## Ba2CePaP4 in P2/m
DFT-HSE06 results
sizes of the largest moments within atomic spheres (Ce): 0.98 μB

## Ac3MoN5 in I4/mcm
DFT-r2SCAN results
electron mass (in the ab plane): 0.83 m_e
electron mass (along c): 2.9 m_e

## Ba2CuZn3 in Fmmm
DFT-r2SCAN results
plasma frequency: 4.13 eV
rms Fermi velocity: 5.60 ×10⁵ m/s
resistivity times mean free path: 17.7 ×10⁻¹⁶ Ω m²
lowest plasma frequency: 3.80 eV
highest plasma frequency: 4.36 eV
resistivity times mean free path along best axis: 17.0 ×10⁻¹⁶ Ω m²

## CaMgIr4 in F-43m
DFT-HSE06 results
theoretical band gap: 0.00 eV

## AuSn3P2 in I4/mmm
DFT-r2SCAN results
electrons per atom (filled shells, P 3p): 3.7
band centre from the Fermi level (filled shells, P 3p): -3.32 eV

## ordered Mg2.5Zn0.5Al in Cmcm
DFT-r2SCAN results
permittivity at 633 nm (ε1): -36
permittivity at 633 nm (ε2): 14

## Ca3Ga2Si3 in Cmcm
DFT-r2SCAN results
interband ε2 (0.5 eV): 27
interband ε2 (0.75 eV): 25
interband ε2 (1 eV): 20
interband ε2 (1.25 eV): 13
interband ε2 (1.5 eV): 10
interband ε2 (2 eV): 13

## CaMnP2O7 in P21/c
r²SCAN+U results
electrons per atom (filled shells, Mn 3d): 5.2
band centre from the valence band top (filled shells, Mn 3d): -1.86 eV
electrons per atom (filled shells, P 3p): 1.1
band centre from the valence band top (filled shells, P 3p): -6.36 eV
electrons per atom (filled shells, O 2p): 5.1
band centre from the valence band top (filled shells, O 2p): -3.92 eV

## BaCaNb4O12 in P4/mmm
DFT-r2SCAN results
mean electron mass: 0.46 electron masses

## Y3Ag3In8 in Immm
DFT-r2SCAN results
energy of formation: -0.38 eV per atom

## YSc2ZrN4 in P2/m
DFT-r2SCAN results
absorption of a small sphere in water (400 to 700 nm): 4.4 μm²/μm³
absorption of a small sphere in water (700 to 1350 nm): 32 μm²/μm³

## KNaTl2Cl8 in I-4
r²SCAN+rVV10 results
volume: 27.6 Å³ per atom

## YCu8Zn3 in P3m1
DFT-r2SCAN results
volume: 13.7 Å³ per atom

## Ni6Pt5 in P1
DFT-r2SCAN results
nearest neighbours (Ni–Pt): 2.54 Å
nearest neighbours (Ni–Ni): 2.57 Å

## Mg2Rh4InSn in P4/mmm
DFT-r2SCAN results
mean Bader charge (Mg): 1.61 e
mean Bader charge (Rh): -1.07 e
mean Bader charge (In): 0.50 e
mean Bader charge (Sn): 0.55 e

## NiCuAu6 in I4/mmm
DFT-r2SCAN results
mean Bader charge (Ni): 0.35 e
mean Bader charge (Cu): 0.41 e
mean Bader charge (Au): -0.13 e

## Co4NiGa5 in P4/mmm
DFT-r2SCAN results
net moment: 0.00 μB per atom

## La4RhIr2 in C2/m
DFT-r2SCAN results
absorption of a small sphere in water (400 to 700 nm): 13 μm²/μm³
absorption of a small sphere in water (700 to 1350 nm): 6.4 μm²/μm³

## ordered Cs0.25Rb0.75I in Pm-3m
r²SCAN+rVV10 shifted to the HSE06 gap results
onset of direct absorption at 10 per μm: 5.62 eV
direct absorption at 589 nm: 0.00 per μm
efficiency of an ideal solar cell 0.5 μm thick by direct absorption: 0.0 %

## Cd(SH)Br in P63mc
r²SCAN+rVV10 results
mean electron mass: 0.28 electron masses

## Hf4O in Cmce
DFT-r2SCAN results
absorption of a small sphere in water (400 to 700 nm): 13 μm²/μm³
absorption of a small sphere in water (700 to 1350 nm): 4.8 μm²/μm³

## ordered PdIn0.5Al0.5 in P4/mmm
DFT-r2SCAN results
plasma frequency: 7.41 eV
rms Fermi velocity: 10.6 ×10⁵ m/s
resistivity times mean free path: 9.70 ×10⁻¹⁶ Ω m²
lowest plasma frequency: 6.74 eV
highest plasma frequency: 7.73 eV
resistivity times mean free path along best axis: 8.86 ×10⁻¹⁶ Ω m²

## Ti4V2Al3N3 in C2/c
DFT-r2SCAN results
net moment: 0.00 μB per atom

## La2NiSi2 in C2/m
DFT-r2SCAN results
mean Bader basin volume (La): 23.1 Å³
mean Bader basin volume (Ni): 18.2 Å³
mean Bader basin volume (Si): 23.9 Å³

## NaLi2RuH5 in Immm
r²SCAN shifted to the HSE06 gap results
refractive index at long wavelengths: 2.01
electronic permittivity: 4.03
refractive index at 589 nm: 2.07
birefringence at long wavelengths: 0.094
birefringence at 589 nm: 0.106
onset of direct absorption at 1 per μm: 2.99 eV

## Rb2CuVTe4 in Fddd
r²SCAN+rVV10 results
energy of formation: -0.72 eV per atom

## SrZrSe3 in Pnma
DFT-r2SCAN results
r2SCAN gap without the coupling: 0.41 eV

## KCuHg2Br6 in P1
r²SCAN+rVV10 results
nearest neighbours (Cu–Br): 2.33 Å
nearest neighbours (Hg–Br): 2.48 Å
nearest neighbours (K–Br): 3.17 Å

## SrLaMgNbO6 in I-4
DFT-r2SCAN results
electrons per atom (filled shells, O 2p): 5.0
band centre from the valence band top (filled shells, O 2p): -1.75 eV

## CrP4O12 in P-1
r²SCAN+U results
elastic constant (C24): 6.1 GPa
elastic constant (C25): 3.7 GPa
elastic constant (C26): -17.6 GPa
elastic constant (C34): -1.3 GPa
elastic constant (C35): -16.4 GPa
elastic constant (C36): -11.2 GPa

## Sc5Ni2Sn in I4/mcm
DFT-r2SCAN results
energy of formation: -0.47 eV per atom

## K4Ti4OBr12 in C2/m
r²SCAN+U+rVV10 results
electron density of states mass: 11 m_e
effective density of conduction states at 300 K: 8.8e+20 per cm³
distance to the next conduction band of its spin: 0.46 eV
hole mass: 6.7 m_e
hole density of states mass: 5.9 m_e
effective density of valence states at 300 K: 3.6e+20 per cm³